First-principles data

amorphous Ga-Zn oxide (Ga:Zn = 2:1), O atom (neighbours Ga at 1.85 Å (which has 4 O), Ga at 1.86 Å (4 O), Ga at 1.98 Å (4 O)), defect-free, quenched sample 7, 1 eV broadening, energy scale calibrated to ZnO's measured peak by r²SCAN with half a core hole (remark: such values missed their lab check; a learned potential made the glass) -> oxygen K-edge photoabsorption onset (defined by σ reaching 0.25 Mb) 532.90 eV, normalized first moment of the O K-edge XAS spectrum over 528–548 eV 539.22 eV, energy position of peak 1 of 2 in the O K-edge X-ray absorption near-edge structure 536.2 eV, energy of the 2nd of 2 peaks in the O K-edge XANES 538.8 eV
amorphous oxide with a metal composition of In:Ga:Zn = 3:1:1, In atom (bonded to 6 O; 3.17 Å from the defect) at interstitial H (charge +1; as a hydroxyl; nearest metals Zn at 2.4 Å, Zn at 2.4 Å, In at 2.7 Å, In at 2.9 Å and Ga at 3.0 Å) by DFT-r2SCAN (remark: not checked against measurements; a learned potential made the glass; without the cell's charged background, about 0.2 eV higher per unit of positive charge; with the core hole its sign may differ) -> In 1s BE shift (initial state only) vs. mean In BE of the defect-free film 0.08 eV, initial-state In 1s core-level binding energy shift relative to the same atom in the defect-free structure 0.08 eV
zinc blende indium monoarsenide, La-on-In substitution, uncharged by r²SCAN + T-matrix and Boltzmann transport (remark: this method missed its lab check; the host's gap nearly or wholly closes in this functional) -> threshold defect concentration (10% decrease in lattice thermal conductivity κ_lat, 300 K) 1.6e+18 cm^-3, threshold defect concentration (50% decrease in lattice thermal conductivity κ_lat, 300 K) 5e+19 cm^-3
monoclinic zirconium(IV) oxide, Cl-F pair (Cl_O–F_O), q = -1, S = 1/2, 3-fold and 3-fold coordinated O sites with mean Zr–O distances of 2.09 and 2.09 Å, approximate C1 symmetry by DD-PBE0 on HSE06 geometries (remark: this charge is never the stable one) -> spin population summed over all Cl atoms 0.01 electrons, spin population summed over all F atoms 0.00 electrons, spin population summed over all O atoms 0.29 electrons, spin population summed over all Zr atoms 0.69 electrons
reaction NiCp2* → Ni(cyclo[CCHCHCHCH])(Cp)* + H* on Ni/Si-terminated NiSi(010) (axes b < a < c) by harmonic transition-state theory on RPBE//rev-vdW-DF2 (remark: may include a sideways shift of the top layer, which this method favours) -> lg(k_fwd/s⁻¹) at 200 °C 2.6, lg(k_fwd/s⁻¹) at 300 °C 4.4, lg(k_fwd/s⁻¹) at 400 °C 5.7, common logarithm of the reaction probability per molecule striking the surface from the gas at 300 °C -7.0
gaseous RuEt, name: ethylruthenium by G0W0@ωB97X-D3(BJ)//ωB97X-D3(BJ) (remark: not checked against measurements; a species has a lower, rearranged form) -> binding energy of occupied level 7, counted from the highest, with levels of like energy grouped 12.1 eV, binding energy of occupied level 8, counted from the highest, with levels of like energy grouped 12.4 eV, binding energy of occupied level 9, counted from the highest, with levels of like energy grouped 14.0 eV, binding energy of occupied level 10, counted from the highest, with levels of like energy grouped 14.7 eV, binding energy of occupied level 11, counted from the highest, with levels of like energy grouped 19.3 eV, binding energy of occupied level 12, counted from the highest, with levels of like energy grouped 23.2 eV
HfZrO4 [Pc], Ta on Hf's site next to a vacancy of O, polar orthorhombic phase, Hf and Zr in alternate (001) planes, charge -2, spin 1/2, on the O site with 1 Hf and 2 Zr at a mean 2.11 Å, about C1 symmetry, nucleus: Hf with 7 O at 2.05 to 2.27 Å, 3.45 Å from the atom with the most spin by r²SCAN on HSE06 geometries -> Voronoi spin population of the atom 0.001 electrons
6-atom rhenium nucleus on the clean monoclinic HfO2(-111) surface, lowest-lying isomer found, unreacted with the support by r²SCAN+rVV10 (remark: this method missed its lab check; rests on an intact structure that is metastable against reacting with the surface) -> per-atom dissociation energy of the supported cluster into isolated adatoms 3.13 eV, E_detach (one atom to an isolated adatom) 3.61 eV, energy to split into supported clusters of 4 and 2 atoms 4.69 eV, energy to split into supported clusters of 3 and 3 atoms 4.86 eV
the reaction N2H4* → NH2NH* + H* on Ru(10-15) precovered with 8.9 O per nm², 1.35 nm² cell by RPBE//rev-vdW-DF2 (remark: not checked against measurements; the layer rearranges into a higher form than its reference, and a lower one may exist; the search may have missed a lower arrangement of the layer) -> energy change of the surface reaction, each species adsorbed on its own 0.65 eV
indium zinc oxide (amorphous, 1 In per 5 Zn), In atom (neighbours O at 2.09, 2.12, 2.16, 2.24, 2.35 and 2.44 Å; nearest metal Zn at 3.07 Å), defect-free, melt-quenched sample 6 by HSE06 ΔSCF on r²SCAN geometries (remark: not checked against measurements; a learned potential made the glass) -> EB(In 3d) − ⟨EB(In 3d, defect-free film)⟩ -0.05 eV
the gas-phase dissociation S(NHMe)(NEtMe)⁺ → S(NEtMe) + NHMe⁺ (rearranged) by ωB97M-V//ωB97X-D3(BJ) (remark: not checked against measurements) -> dissociation energy at 0 K 0.97 eV
zinc blende indium monophosphide [F-43m], Os-on-In substitution, total magnetic moment 0 μB for q = +1 and 1 μB for q = 0 by DFT-r2SCAN (remark: this method missed its lab check) -> trap level Et − Ev (0/+1) 0.81 eV, trap depth Ec − Et (0/+1) 0.22 eV
amorphous InGaZnO4 of low density (5.24 g/cm³), O atom (bonded to 1 In and 2 Ga; 2.80 Å from the defect) at an O vacancy holding two H (charge 0; as two H on metals; the missing O was bonded to 1 In, 1 Ga and 1 Zn; nearest metals Ga at 1.7 Å, Zn at 2.0 Å, In at 2.6 Å, Zn at 3.0 Å and In at 3.6 Å) by LAK on r²SCAN geometries (remark: such values missed their lab check; a learned potential made the glass; includes a lasting rearrangement of the glass) -> ¹⁷O NMR quadrupolar coupling parameter C_Q 5.09 MHz
β-Si3N4(0001) with 6.0 OH and 6.0 NH per nm², reaction O-H* + ZnEt2 → O-ZnEt* + C2H6 (first ligand exchange), 1.50 nm² cell by ωB97M-V//r²SCAN+rVV10 (remark: not checked against measurements) -> pre-reaction adsorption energy, negative when bound -0.67 eV, reaction energy ΔE, separated reactants → separated products -1.30 eV, reaction energy from separated reactants to separated products, best site found -1.36 eV, energy change from separated reactants to products still adsorbed on the surface -1.60 eV, ΔE_des of the gaseous product 0.30 eV
cadmium(II) selenide [F-43m], cleavage along the (111) plane, split across an interplanar gap of 2.65 Å, exposing cadmium on one face and selenium on the opposite face by DFT-r2SCAN -> cohesive stress at a rigid separation of 0.15 Å 5.70 GPa, cohesive stress at a rigid separation of 0.3 Å 8.72 GPa, cohesive stress at a rigid separation of 0.45 Å 10.1 GPa, cohesive stress at a rigid separation of 0.6 Å 10.5 GPa, cohesive stress at a rigid separation of 0.8 Å 10.1 GPa, cohesive stress at a rigid separation of 1.05 Å 9.05 GPa
tantalum(III) nitride [P-6m2], Fe-on-N substitution, element-rich limits at μi = μi(pure element) or where a vacancy formation energy reaches zero, other compounds neglected by DFT-r2SCAN (remark: not checked against measurements; may not be converged with the cell's size) -> solution energy of Fe under Ta-rich conditions, relative to bulk Fe 7.08 eV, solution energy of Fe under N-rich conditions, relative to bulk Fe 9.74 eV